First-principles data

MoNbC2 (Pmm2) by r2SCAN => N(E) within ~0.2 eV of E_F 0.611 states/eV per atom, mean carrier speed at the Fermi energy 3.680 10⁵ m/s
MnNaAs (P4/nmm), at the lattice parameters of NaMnP by AM05 => N(E) within ~0.2 eV of E_F 0.540 states/eV per atom, spin polarization around the Fermi energy 17.18 %, maximum atom-resolved spin moment 1.676 μB [experiment: unstrained MnNaAs (PbFCl type, P4/nmm): ordered moment = 4.01 μB (for Mn, extrapolated to 0 K)]